We ran RPBE on a dangling bond on an As atom bonded to two Ga and one Al, close to the interface of As-terminated GaAs(001) with Al₂O₃ (1.0 Å into the GaAs from interface 2, the lower As-terminated (001) face of GaAs against Al2O3, total charge 0, reaction: As-H + H2O → As-OH + H2) (remark: one path at one site in one model; not checked against measurements) and found that its relative energy of the initial configuration (zero: neutral passivated defect alone + gaseous H₂O) is 0.99 eV and its final-state energy minus the summed energies of the separate neutral passivated site and gas-phase H₂O molecule is 0.68 eV.
We ran HISS on a •C≡C3 dangling-bond defect centered on a top-layer Si site near the SiO₂/4H-SiC{0001} interface (model 4) (0.9 Å into the 4H-SiC from interface 1, the Si face, (0001), of 4H-SiC against SiO2, total charge 0, reaction: C-Cl + H2O → C-OH + HCl) (remark: one path at one site in one model; the bonds that change differ from those named; not checked against measurements) and found that its relative energy of the initial configuration (zero: neutral passivated defect alone + gaseous H₂O) is 0.36 eV, its transition-state energy E_TS referenced to the isolated neutral passivated dangling bond and H₂O(g) is 2.99 eV and its final-state energy minus the summed energies of the separate neutral passivated site and gas-phase H₂O molecule is 0.67 eV.